{"formula": "α-cristobalite SiO2(101) at a coverage of 4.9 Cl nm⁻²", "case": "reaction MoCl5 → MoCl4* + Cl* (opening one of the surface's Si-O bonds), 1.63 nm² cell", "xc": "rev-vdW-DF2//r²SCAN+rVV10", "remark": "not checked against measurements", "reaction energy (from the separated reactants to the adsorbed products) [eV]": 1.56}
{"formula": "Cl-terminated Si(100)-(2×1), one Cl per surface dimer atom", "case": "reaction Cl* + HfCp(NMe2)3 → NMe2* + Hf(C5H5)Cl(NMe2)2 (HfCp(NMe2)3 = (cyclopentadienyl)tris(dimethylamido)hafnium), 1.18 nm² cell", "xc": "optB88-vdW//r²SCAN+rVV10", "remark": "r2SCAN+rVV10 missed its lab check on barriers; a lower path may exist", "transition-state energy (relative to the separated reactants) [eV]": 0.39}
{"formula": "bare cobalt(0001)", "case": "reaction C6H9* + H2 → hexyne + H* at a full inhibitor layer of 3-hexyne (bound by hexyne → C6H9* + ½ H2; 3.4 per nm²), 1.47 nm² cell, gas at 10 Pa", "xc": "transition-state theory on optB88-vdW//r²SCAN+rVV10", "remark": "r2SCAN+rVV10 missed its lab check on layers' densities and losses", "Arrhenius activation energy of desorption of the gaseous product (250 °C) [eV]": 1.65, "log10 of the rate constant of desorption of the gaseous product in s⁻¹ (250 °C)": 4.3}
{"formula": "amorphous HfO2 surface with an OH density of 6.7 nm⁻²", "case": "tetrakis(dimethylamido)hafnium adsorbed on a full inhibitor layer of 1-octanethiol (bound by OctSH + OH* → C8H17S* + H2O; 4.2 per nm²), less one molecule per cell,, 1.19 nm² cell, gas at 10 Pa", "xc": "transition-state theory on HSE06-D3(BJ)//r²SCAN+rVV10", "remark": "not checked against measurements; one patch of a glass that a learned potential made; with estimated vibrations", "log10 of the equilibrium fractional coverage by the intact molecule, ignoring reactions (250 °C)": -8.7}
{"formula": "bare copper(111)", "case": "reaction HfCp(NMe2)3 → Hf(C5H5)(NMe2)2* + NMe2* (HfCp(NMe2)3 = (cyclopentadienyl)tris(dimethylamido)hafnium) at a full inhibitor layer of isopropanol (bound by iPrOH → C3H7O* + ½ H2; 3.4 per nm²), 1.48 nm² cell, gas at 10 Pa", "xc": "transition-state theory on rev-vdW-DF2//r²SCAN+rVV10", "remark": "not checked against measurements; the inhibitors move aside, over an unknown barrier; with estimated vibrations", "log10 of the rate constant of the reaction from the adsorbed state in s⁻¹ (250 °C)": -13.7}
{"formula": "bare TiN(100) slab", "case": "reaction C2H2N3* + H2 → triazole + H* at a full inhibitor layer of 1,2,4-triazole (bound by triazole → C2H2N3* + ½ H2; 5.6 per nm²), 1.78 nm² cell", "xc": "optB88-vdW//r²SCAN+rVV10", "remark": "r2SCAN+rVV10 missed its lab check on layers' densities and losses; a higher saddle may lie on the way; the top comes before the co-reactant splits", "activation barrier (from the adsorbed state) [eV]": 1.19, "transition-state energy (relative to the separated reactants) [eV]": 1.11}
{"formula": "bare tungsten(110)", "case": "reaction Ru(tmm)(CO)3 → C7H5O3Ru* + H* (by C-H scission; Ru(tmm)(CO)3 = tricarbonyl(trimethylenemethane)ruthenium) at a full inhibitor layer of pyridine (bound by pyridine → C5H4N* + ½ H2; 4.7 per nm²), less one molecule per cell,, 1.48 nm² cell, gas at 10 Pa", "xc": "transition-state theory on optB88-vdW//r²SCAN+rVV10", "remark": "not checked against measurements; the inhibitors move aside, over an unknown barrier; the top may be a constrained point on the way into the layer; with estimated vibrations", "Arrhenius activation energy of the reaction from the adsorbed state (250 °C) [eV]": 0.47, "log10 of the rate constant of the reaction from the adsorbed state in s⁻¹ (250 °C)": 5.8, "log10 of the reverse rate constant in s⁻¹ (250 °C)": 4.9, "log10 of the reaction probability per collision (250 °C)": -5.6}
{"formula": "2×1 reconstruction of the Si0.5Ge0.5 (100) surface terminated with one hydrogen per dimerized atom", "case": "reaction Ge-H* + Si3H8 → Ge-SiH2(SiH3)* + SiH4, 1.22 nm² cell", "xc": "ωB97M-V//r²SCAN+rVV10", "remark": "not checked against measurements; one random arrangement of the alloy", "reaction energy (from the separated reactants to the adsorbed products) [eV]": -0.81, "reaction energy (from the separated reactants to the separated products) [eV]": -0.63, "desorption energy of the gaseous product [eV]": 0.18}